{"formula": "SiF4 adsorbed on GaN(0001), with OH on three in four of the top Ga atoms and H2O on the rest", "case": "coverage 0.95 per nm², intact", "xc": "r2SCAN+rVV10", "remark": "the slab has an unscreened polarization field; the surface is metastable, as it has a lower form; a bond of the surface opens", "slab deformation energy [eV]": 2.68, "molecular deformation energy on adsorption [eV]": 3.87, "adsorbate-slab interaction energy, excluding deformation energies [eV]": -7.61, "change in nonlocal dispersion energy on adsorption [eV]": -0.28, "adsorption-induced change in zero-point energy [eV]": 0.02, "ω_max of the adsorbate (harmonic) [1/cm]": 1070}